Simulation summary

Task: estimate the DFT (PBEsol) result for TaVCB [P-6m2].
Answer: lowest optical phonon at the zone centre (negative if imaginary) 249.3 cm⁻¹, resistivity from phonons at 300 K (in the basal plane) 30.29 μΩ cm, resistivity from phonons at 300 K (along c) 8.674 μΩ cm, electron-phonon coupling constant λ 0.351 and electrons' mean free path at 300 K 9.397 nm